Computed values

At the r2SCAN level, the (010) surface of Na4GaAlTa2O10 in Pmc21 shows an ionization potential of 6.0 eV.
According to r2SCAN, MgRuSe₄ in P2₁/c has a shear modulus of 57 GPa and a Young's modulus of 142 GPa.
At the PBEsol level, TiTa₃C₂N₂ in R3̄m shows a density of 12.78 g/cm³, an energy above competing phases of 62 meV/atom and a states at Fermi level of 0.35 per eV per atom.
At the r2SCAN level, the (001) surface of Nb2Ni in I4/mcm (no spin) shows a work function of 4.2 eV.
According to r2SCAN+U, Cs2Ni2Mo3O12 in P213 (remark: the magnetic order is undecided) has a largest atomic moment of 1.72 μB, a magnetisation of 0.00 T and a lead of parallel spins over the best other order of -1 meV per magnetic atom.
According to r2SCAN, LiMg₃Zr₄N₈ in P4̄m2 has a bulk modulus of 185 GPa.
According to Boltzmann equation in the hybrid HSE06, magnesiochromite (MgCr₂O₄) (temperature: 600) (remark: without scattering by spins) has a mean lattice thermal conductivity at 600 K by the Boltzmann equation in HSE06 of 24.55 W/(m K), a lattice thermal conductivity in its worst direction at 600 K by the Boltzmann equation in HSE06 of 24.55 W/(m K) and a ratio of the best direction's lattice thermal conductivity to the worst's at 600 K by the Boltzmann equation in HSE06 of 1.00.
According to r2SCAN, from the Fermi surface, V₃B₂ in P4/mbm has a mean plasma frequency of 4.01 eV.